Simulation summary

| Crystal | Space group | System | Functional | Binding energy of one added He atom [eV] | Volume that one added He atom takes up [Å³] | Change of the cell's net moment with one He atom added [μB] |
|---|---|---|---|---|---|---|
| Ti3AlC2 | P63/mmc | interstitial He | GGA-PBEsol | -2.68 | 4.1 | 0.00 |